DFT results

Task: estimate the rev-vdW-DF2 result for PNCl₂ [P4₁, No. 76].
Answer: net magnetic moment 0.00 μB per atom

Task: estimate the r2SCAN+rVV10 result for I2O3 [C2].
Answer: net magnetic moment 0.00 μB per atom

Q: What does r2SCAN+U give for Mo₅Ba₂O₁₀ [P1̄, No. 2]?
A: The net magnetic moment is 0.12 μB per atom.

Q: What does r2SCAN meta-GGA give for ThCr2Si2-type Co₂BaAs₂?
A: The net magnetic moment is 0.00 μB per atom.

Q: What does DFT (PBE) give for IrTa₄B₄ [C2/m, No. 12]?
A: The net magnetic moment is 0.00 μB per atom.

Q: What does r2SCAN meta-GGA give for WPN3 [P-62m] (remark: the magnetic order is undecided)?
A: The net magnetic moment is 0.12 μB per atom.

Q: What does DFT (PBE) give for LaBa₂Ag₅S₆ [C2/m, No. 12]?
A: The net magnetic moment is 0.00 μB per atom.

Q: What does r2SCAN+rVV10 give for ordered Mg₀.₈Zn₀.₂S [P3m1, No. 156]?
A: The net magnetic moment is 0.00 μB per atom.

Q: What does r2SCAN+U give for MoGaLi₂O₄ [Cc, No. 9]?
A: The net magnetic moment is 0.00 μB per atom.

Task: estimate the r2SCAN+rVV10 result for MnCrRb₂As₂ [Pccm, No. 49].
Answer: net magnetic moment 0.00 μB per atom

Q: What does r2SCAN meta-GGA give for Co₂La₂O₅ [Pmc2₁, No. 26]?
A: The net magnetic moment is 0.00 μB per atom.

Task: estimate the r2SCAN+U result for CoBaRbF₆ [F4̄3m, No. 216].
Answer: net magnetic moment 0.00 μB per atom

Task: estimate the r2SCAN meta-GGA result for Al₂InPt₂ [P3̄m1, No. 164].
Answer: net magnetic moment 0.00 μB per atom

Task: estimate the r2SCAN meta-GGA result for KBa2Zn2N3 [I4/mmm].
Answer: net magnetic moment 0.00 μB per atom

Q: What does r2SCANh give for CuDyS₂ [Pnma, No. 62] (remark: 4f moments left out)?
A: The net magnetic moment is 0.00 μB per atom.

Task: estimate the r2SCAN+rVV10 result for PtCs₂Se₄ [C2/m, No. 12].
Answer: net magnetic moment 0.00 μB per atom